interstitial H near the interface of SiO2 on the polar faces of 4H-SiC (model 3), 3.1 Å into the amorphous SiO2 from interface 1, the Si face, (0001), of 4H-SiC against SiO2, bonded to 1 O at charge +1, bonded to 1 Si at charge -1 by DFT-HSE06 (remark: one site in one model; a metastable level; its rebonding leaves an atom further out short of a bond; the defect moves or rebonds away from this site; this method missed its lab check) → Et − Ev (0/-1), 4H-SiC 1.85 eV, ε(0/-1) relative to the conduction band minimum of 4H-SiC, measured downward 1.29 eV, Fermi level above the amorphous SiO2 VBM at which charge states 0 and -1 have equal formation energy 4.46 eV, trap depth below the conduction band of amorphous SiO2, 0/-1 transition 3.01 eV